Compound & Space group & Functional & Result \\
\hline
YHf₃Fe₈ & R3m, rhombohedral & r2SCAN & electrons per atom (filled shells, Y 4d) 2.5; band centre from the Fermi level (filled shells, Y 4d) -2.26 eV; electrons per atom (filled shells, Hf 5d) 3.1; band centre from the Fermi level (filled shells, Hf 5d) -2.29 eV; electrons per atom (filled shells, Fe 3d) 6.7; band centre from the Fermi level (filled shells, Fe 3d) -2.43 eV \\
cubic double perovskite BaBiO₃ & - & r2SCAN & electrons per atom (filled shells, Ba 5p) 5.9; band centre from the Fermi level (filled shells, Ba 5p) -12.83 eV; electrons per atom (filled shells, Bi 6s) 1.3; band centre from the Fermi level (filled shells, Bi 6s) -9.02 eV; electrons per atom (filled shells, Bi 6p) 1.2; band centre from the Fermi level (filled shells, Bi 6p) -5.21 eV \\
Ba₂Hg₃Sn & Cm, monoclinic & r2SCAN & electrons per atom (filled shells, Sn 5p) 4.0; band centre from the Fermi level (filled shells, Sn 5p) -1.84 eV \\
La₇Co₂Zn₂ & Cmmm, orthorhombic & r2SCAN & electrons per atom (filled shells, La 5d) 2.4; band centre from the Fermi level (filled shells, La 5d) -1.38 eV; electrons per atom (filled shells, La 4f) 0.2; band centre from the Fermi level (filled shells, La 4f) -1.17 eV; electrons per atom (filled shells, Co 3d) 7.9; band centre from the Fermi level (filled shells, Co 3d) -1.69 eV \\